According to HSE06@PBE, the B4 MgSe (11-20) surface (6.3 Å slab) has a calculated Eg of 3.78 eV. When bulk MgSe (zincblende, F-43m) is measured, the band gap is 4.0 eV.